Computed values

* monoclinic ZrTiSi<sub>2</sub> (P2<sub>1</sub>/m, #11): r2SCAN+rVV10 density of states within about 0.2 eV of the Fermi energy 0.277 states/eV per atom, energy per atom referenced to the Pmn21 structure 17.48 meV per atom
* monoclinic Mg<sub>4</sub>SnZnO<sub>6</sub> (C2/m, #12): optB86b-vdW calculated band gap 1.13 eV
* tetragonal Pt<sub>8</sub>NiPd (P4/m, #83): HSEsol calculated band gap 0.00 eV
* Au2GeSb (R-3m): r²SCAN volume per atom 21.1 Å3/atom